DFT results

RbKSrCr2O8 [No. 160] / PBEsol / theoretical band gap Eg 2.83 eV
Co2BiAsS2 [No. 4] / r²SCAN / effective mass of electrons 2.24 m_0